Calculated properties

HSE06 on r2SCAN geometries gives an In atom (bonded to 5 O; 3.42 Å from the defect) at an O vacancy with one H 2.2 Å away (charge -1; as H on metal; the missing O was bonded to 1 Ga and 2 Zn; the metals nearest to the vacant site are Zn at 1.6 Å, Ga at 1.7 Å, Zn at 1.7 Å, Zn at 2.7 Å and Zn at 3.3 Å) in amorphous-phase InGaZnO4 (remark: such values missed their lab check, which had only other elements; a learned potential made the glass; it may ionize in a larger cell; metals trap two of the electrons, and in HSE06 such forms are almost never as stable as charge +1) a C_Q(¹¹⁵In) of -164 MHz.

r2SCAN ΔSCF predicts that an added N atom (bonded to 1 W at 1.90 Å and 2 Zr at 2.11 Å; 1.8 Å into the orthorhombic Hf0.5Zr0.5O2 from the electrode's outer plane that the polarization points away from) at N on O's site (1.8 Å into the orthorhombic Hf0.5Zr0.5O2 from the electrode's outer plane that the polarization points away from) in a stack of slab of orthorhombic Hf0.5Zr0.5O2 between the (001) faces of two tungsten electrodes (remark: atoms' shifts narrowly missed their lab check; one small model of the interface; the oxide's binding energies are probably too high) has a N 1s BE (vs. EF, calibrated to one measured line) of 396.09 eV.

r2SCAN on HSE06 geometries predicts that a Sn–F defect pair (Sn_Ga–F_i) in hexagonal gallium nitride (charge +1, spin 1/2, about C1 symmetry, nucleus: Ga with 4 N at 1.94 to 1.95 Å, 1.95 Å from the atom with the most spin) (remark: the isotropic part lacks core polarization; in a test radical the isotropic part was over 25% off the all-electron value) has a Fermi contact term for ⁶⁹Ga of -76.9 MHz and a ⁶⁹Ga anisotropic hyperfine parameter b (A∥ = a + 2b) of -2.43 MHz.

BEEF-vdW on rev-vdW-DF2 geometries gives an ordered monolayer of the phosphonic acid C10H6F17O3P (R-PO(OH)2 → RPO3H* + ½ H2, R = 1H,1H,2H,2H-perfluorodecyl) on bare (111)-oriented nickel surface (2.4 molecules per nm², 1 per cell) (remark: this kind of calculation missed its lab check; such changes were mostly too negative) a WF shift vs. uncoated substrate of 0.32 eV.